DFT results

Within DFT-PBE, the (111) SnY₃ surface (space group Pm3̄m) is found to have a surface energy γ of 0.91 J m-2. Within r²SCAN+rVV10, the (11-1) surface of Cs2PbO2 (space group P21/c) is found to have a surface energy γ of 0.30 J m-2. Within DFT (r2SCAN), the (112̄0) BaNbS₃ surface (space group P6₃/mmc) is found to have a surface energy γ of 0.35 J m-2. Within DFT (r2SCAN), the (111) CrB-type NdPt surface is found to have a surface energy γ of 1.00 J m-2. Within DFT-PBE, the (10-10) surface of LaTc3B2 (space group P6/mmm) is found to have a surface energy γ of 1.83 J m-2. the (013) MoPt2-type Pt₂V surface (space group Immm) was studied in DFT-PBE, where its surface energy γ equals 2.03 J m-2. Within DFT-PBE, the (331) Al₂Ba surface (space group Fd3̄m) is found to have a surface energy γ of 0.61 J m-2. the (110) GeLi₂Ru surface (space group F4̄3m) was studied in DFT (r2SCAN), where its surface energy γ equals 1.05 J m-2. the (331) CuLi₂Sn surface (space group F4̄3m) was studied in DFT (r2SCAN), where its surface energy γ equals 0.82 J m-2. The (10-14) surface of ZnGa7Te8 (space group R3m) was studied in DFT (r2SCAN), where its surface energy γ equals 0.23 J m-2. the (101̄1) LiPt surface (space group P6̄m2) was studied in DFT-PBE, where its surface energy γ equals 1.28 J m-2. Within DFT (r2SCAN), the (001) AuScY surface (space group Pnma) is found to have a surface energy γ of 1.35 J m-2.